Computed values

At the rev-vdW-DF2//r²SCAN+rVV10 level, the reaction Hf* + NbF5(g) → [1 Nb in Hf's place, with 1 F adsorbed]* + HfF4(g) at a top Hf atom (originally bonded to 5 O) on pristine amorphous HfO₂ surface (periodic surface cell, 1.19 nm² in area) (remark: not checked against measurements; one patch of a glass that a learned potential made) shows a reaction energy for the conversion step of -1.17 eV. According to rev-vdW-DF2//r²SCAN+rVV10, the reaction Mg* + TiCl4(g) → [1 Ti in Mg's place, with 2 Cl adsorbed]* + MgCl2(g) at a top Mg atom (originally bonded to 5 O) on clean (100) surface of MgO (periodic surface cell, 1.41 nm² in area) (remark: not checked against measurements) has a reaction energy for the conversion step of -0.40 eV.